Calculated properties

crystal, system, theory, remark, C_Q(⁶⁷Zn) [MHz], quadrupolar asymmetry
reduced-density amorphous InGaZnO4 (ρ = 5.53 g cm⁻³), "Zn atom (bonded to 4 O; 3.59 Å from the defect) at an O vacancy (charge 0; the missing O was bonded to 2 In and 2 Zn; nearest metals In at 1.6 Å, In at 1.9 Å, Zn at 2.4 Å, Zn at 3.1 Å and Ga at 3.6 Å)", r²SCAN, such values missed their lab check; a learned potential made the glass, 36.6, 0.20